InGaAl2P2SbAs (Cm), -3% biaxial strain in the (010) plane by r2SCAN → unit-cell edge length a 14.76 Å, unit-cell parameter b 4.157 Å, c-axis lattice parameter 6.873 Å, ρ 4.415 g/cm^3, mean distance to the closest neighbouring atom 2.432 Å, smallest first-neighbour distance of gallium 2.441 Å
In5N2PAs2 (R3m) by r2SCAN → unit-cell edge length a 3.962 Å, c-axis lattice parameter 49.36 Å, ρ 5.813 g/cm^3, mean distance to the closest neighbouring atom 2.367 Å
MoNiAg2Al6 (Amm2, no. 38), 6 GPa by r2SCAN → unit-cell edge length a 4.408 Å, unit-cell parameter b 4.382 Å, c-axis lattice parameter 14.78 Å, ρ 6.194 g/cm^3, mean distance to the closest neighbouring atom 2.562 Å, smallest first-neighbour distance of nickel 2.435 Å
Li3MgRu4Zn4 (Cm, no. 8) by r2SCAN → unit-cell edge length a 4.982 Å, unit-cell parameter b 8.639 Å, c-axis lattice parameter 7.521 Å, ρ 7.294 g/cm^3, mean distance to the closest neighbouring atom 2.490 Å, conventional-cell β 90.42 °
Sn5Se6 (C2/m, no. 12) by r2SCAN → unit-cell edge length a 7.185 Å, unit-cell parameter b 12.42 Å, c-axis lattice parameter 7.211 Å, ρ 5.823 g/cm^3, mean distance to the closest neighbouring atom 2.854 Å, conventional-cell β 108.9 °
Zr2Ti4GeAs2 (Amm2, no. 38), biaxial ε∥ = +2%, (001) plane by r2SCAN → unit-cell edge length a 3.768 Å, unit-cell parameter b 12.54 Å, c-axis lattice parameter 6.916 Å, ρ 6.058 g/cm^3, mean distance to the closest neighbouring atom 2.669 Å, smallest first-neighbour distance of germanium 2.528 Å
In3GaS4Te2 (Cm, no. 8) by r2SCAN → unit-cell edge length a 13.71 Å, unit-cell parameter b 4.022 Å, c-axis lattice parameter 11.90 Å, ρ 4.467 g/cm^3, mean distance to the closest neighbouring atom 2.470 Å, conventional-cell β 115.2 °
Ga2B2As3Sb (P3m1, no. 156) by r2SCAN → unit-cell edge length a 3.746 Å, c-axis lattice parameter 12.72 Å, ρ 5.455 g/cm^3, mean distance to the closest neighbouring atom 2.240 Å, smallest first-neighbour distance of antimony 2.507 Å, maximum distance from Sb to its first-shell neighbors 2.611 Å